Crystal  Case  Method  Remark  Harmonic wavenumber of the highest localised defect vibration (host immobilised) [cm^-1]  Bader charge q_Bader of that N [e]
N_O in low-density a-InGaZnO4 (5.24 g/cm³)  charge -1, as a nitride ion, with N bonded to Ga at 1.79 Å, Ga at 1.84 Å, Zn at 1.90 Å  r2SCAN  a learned potential made the glass; in a larger cell the conduction band may take its electrons  898  -1.61